intermetallic Fe2RuPb(110) surface (Fm-3m), 8.7 Å thick by PBE (remark: doubtful: it includes the strain energy of another functional's geometry) => surface energy 0.50 J/m^2
Bi3Se2S(11-20) surface (P-3m1), 6.8 Å thick by PBE (remark: doubtful: it includes the strain energy of another functional's geometry) => surface energy 0.28 J/m^2
monoclinic LiYO2(010) surface (P21/c), 6.1 Å thick by PBEsol => surface energy 1.36 J/m^2
potassium platinum hydride K2PtH4 (I4/mmm), (100) facet, 11.3 Å thick by PET-OMat-S (machine-learned potential) => surface energy 0.21 J/m^2
ZrP2 (zirconium diphosphide) (Pnma), (010) facet, 3.5 Å thick by optB88-vdW (remark: doubtful: it includes the strain energy of another functional's geometry) => surface energy 1.27 J/m^2
B4 magnesium selenide(11-20) surface, 8.4 Å thick by r2SCAN => surface energy 0.50 J/m^2
InGaPAs (P3m1), (11-20) surface, 8.1 Å film by PBEsol => surface energy 0.47 J/m^2
NaLiGa2Te4 (I-4), (100) surface, 10.1 Å film by SevenNet-l3i5 (machine-learned potential) => surface energy 0.29 J/m^2
scandium gallium nitride Sc2GaN3 (P-3m1), (10-10) facet, 8.1 Å thick by PBEsol => surface energy 2.85 J/m^2
MgZnO2 (C2/m), (100) surface, 6.4 Å film by rigid-ion Morse (force field) => surface energy 1.06 J/m^2
Hg2SeTe(11-20) surface (R3m), 6.7 Å thick by PET-MAD-S 1.6 (machine-learned potential) => surface energy 0.21 J/m^2
barium strontium platinum antimonide Ba2SrPt3Sb3 (R32), (10-10) facet, 9.1 Å thick by PET-OMat-S (machine-learned potential) => surface energy 0.58 J/m^2
NiFe (Pmma), (001) surface, 8.6 Å film by EAM (force field) (remark: doubtful) => surface energy 1.65 J/m^2
AgBi2S3Br(010) surface (P21/m), 10.0 Å thick by rSCAN (remark: doubtful: it includes the strain energy of another functional's geometry) => surface energy 0.41 J/m^2
MnSb (P63/mmc), (10-10) surface, 3.4 Å film by MACE-MPA-0 (machine-learned potential) => surface energy 0.65 J/m^2
GeSiO4(010) surface (Cmmm), 9.2 Å thick by PBEsol => surface energy 1.24 J/m^2
intermetallic LiBi2(010) surface (Cmcm), 15.3 Å thick by PBEsol => surface energy 0.62 J/m^2
indium gallium aluminum arsenide InGaAlAs3 (P3m1), (11-20) facet, 10.3 Å thick by revPBE => surface energy 0.48 J/m^2
InGaSb2 (P3m1), (11-20) surface, 4.5 Å film by PBE (remark: doubtful: it includes the strain energy of another functional's geometry) => surface energy 0.31 J/m^2
magnesium zinc telluride MgZnTe2 (P3m1), (11-20) facet, 4.5 Å thick by r2SCAN+rVV10 (remark: doubtful: it includes the strain energy of another functional's geometry) => surface energy 0.35 J/m^2
Cs2SiF6 (cesium hexafluorosilicate) (Fm-3m), (110) facet, 12.5 Å thick by vdW-DF2 => surface energy 0.27 J/m^2
hafnium titanium niobium nitride HfTiNbN3 (I4mm), (110) facet, 4.4 Å thick by MACE-MPA-0 (machine-learned potential) => surface energy 1.32 J/m^2
tantalum niobium carbide Ta2Nb2C3 (R3m), (11-20) facet, 6.2 Å thick by PBEsol => surface energy 3.60 J/m^2
intermetallic CuAu2(001) surface (C2/c), 11.4 Å thick by LDA (remark: doubtful: it includes the strain energy of another functional's geometry) => surface energy 1.55 J/m^2